Within PBE0-D3(BJ), the gas-phase reaction GaH3(NH3) → GaH3 + NH3 is found to have a Ga-N bond length to the leaving ligand in the reactant of 2.151 Å, a sum of Wiberg-Mayer bond orders to the leaving ligand of 0.44, a reciprocal of the compliance constant of the bond that breaks of 84 N/m, a Q_Bader(L), L = leaving ligand, reactant geometry of 0.12 e and a non-ZPE-corrected dissociation energy to fragments in their unrelaxed geometries of 110 kJ mol⁻¹.